Computed values

Li$_{2}$InAlSeS$_{3}$ [P1, no. 1], ε$_{biax}$ = -0.8% in the (001) plane
functional: HSE06 hybrid DFT
distance from Li to its farthest first-shell neighbor: 2.547 Å
strain perpendicular to the (001) plane: 0.952 %

CsLiCu$_{2}$Br$_{4}$ [I222, no. 23], +1% uniaxial strain parallel to [100]
functional: r2SCAN meta-GGA
distance from Li to its farthest first-shell neighbor: 2.559 Å
mean transverse strain ε$_{trans}$: -0.362 %

Li$_{2}$AlGaI$_{8}$ [C2, no. 5], -0.75% uniaxial strain parallel to [001]
functional: r2SCAN meta-GGA
distance from Li to its farthest first-shell neighbor: 2.790 Å
mean transverse strain ε$_{trans}$: 0.175 %

ordered Cs$_{0.4}$Li$_{0.6}$I [C2/m, no. 12], at a pressure of 2 GPa
functional: GGA-PBEsol
distance from Li to its farthest first-shell neighbor: 3.088 Å
volume change: -11.23 %

Li3Cl2At [Imm2], -2.4% biaxial strain in the (001) plane
functional: r2SCAN meta-GGA
distance from Li to its farthest first-shell neighbor: 2.410 Å
strain perpendicular to the (001) plane: 4.138 %